r2SCAN+U predicts that BaCu10O6 [No. 94] has a shear modulus of 7 GPa and a Young's modulus of 21 GPa.
DFT (r2SCAN) gives VRuRh6Ir [Cmmm] a shear modulus of 171 GPa and a Young's modulus of 429 GPa.
DFT (r2SCAN) gives Nb6V3O11 [No. 164] a shear modulus of 124 GPa and a Young's modulus of 313 GPa.
DFT (r2SCAN) predicts that Ba4AlTaO8 [No. 14] has a shear modulus of 39 GPa and a Young's modulus of 101 GPa.